First-principles data

When the dissociation of adsorbed CH2C(O)CHC(CH)O into adsorbed CH2C(O)CHC(C)O and H on Ru(10-11) is calculated with harmonic transition-state theory on RPBE//rev-vdW-DF2, the log10(k_1/s⁻¹), forward step, T = 200 °C is 12.1, the log10(k_1/s⁻¹), forward step, T = 300 °C is 12.3, the log10(k_1/s⁻¹), forward step, T = 400 °C is 12.5 and the common logarithm of the rate constant of the back reaction in s⁻¹ per site, at 300 °C and unit coverages is 8.2.
We ran harmonic transition-state theory on optB88-vdW//rev-vdW-DF2 on decomposition of surface-bound CH into carbon and H adatoms on Mo(110) (remark: the same calculation in rev-vdW-DF2 missed its lab check on barriers) and found that its log10(k_1/s⁻¹), forward step, T = 200 °C is 1.6, its log10(k_1/s⁻¹), forward step, T = 300 °C is 3.6, its log10(k_1/s⁻¹), forward step, T = 400 °C is 5.0 and its common logarithm of the rate constant of the back reaction in s⁻¹ per site, at 300 °C and unit coverages is 3.5.